First-principles data

Compound	Space group	Case	Functional	Remark	Result
Hf3SnO8	P2, #3	Al-on-Sn substitution, under the most favorable growth conditions for the defect	r²SCAN with HSE06 band edges	-	E_form (EF at midgap) 0.69 eV
Ca4As3	Pbam, #55	Ca monovacancy, Wyckoff position 8i (0.09, 0.74, 0.27), at the chemical potential limit that most favours the defect	r²SCAN+rVV10 with HSE06 band edges	further charges may be stable	defect formation energy at the valence band maximum (q = +2) 1.55 eV; defect formation energy at the valence band maximum (q = 0) 1.73 eV; defect formation energy at the valence band maximum (q = -2) 2.75 eV
hexagonal Rb3Sb	P6_3/mmc, #194	Rb self-interstitial, under the most favorable growth conditions for the defect	r²SCAN+rVV10 with HSE06 band edges	-	E_form (EF at midgap) -0.41 eV
rock-salt SrO	Fm-3m	interstitial Sr	r²SCAN with HSE06 band edges	further charges may be stable	transition level ε(2+/+) measured from the VBM 4.70 eV; transition level ε(2+/+) measured down from the CBM 0.10 eV; transition level ε(+/0) measured down from the CBM 0.02 eV